HfZrMoZn (P4mm), (110) surface, 7.1 Å film
functional: r2SCAN meta-GGA
vacuum work function: 4.31 eV

layered perovskite Sr$_2$VO$_4$, Ga$_{\mathrm{V}}$ defect, substitution level 1/5
functional: r2SCAN meta-GGA
a-axis lattice constant: 3.817 Å
lattice parameter c: 12.59 Å
⟨d⟩ from the doped site to its 6 NNs: 1.980 Å
relative variation of the volume per atom: 0.341 %

C15 GdIr$_2$, Lu$_{\mathrm{Gd}}$ defect, substitution level 1/8
functional: HSE06 hybrid DFT
density of electronic states g(E) within roughly 0.4 eV on either side of the Fermi level: 0.552 states/eV per atom
electron spin polarization in an energy window around E$_F$: 11.55 %
M$_{tot}$ per cell: 49.48 μ_B
largest on-site spin moment: 7.160 μ_B

BaZnBiSb (100) surface (I4/mmm), 9.1 Å slab
functional: PET-OMAD-S (machine-learned potential)
surface energy γ: 0.43 J m-2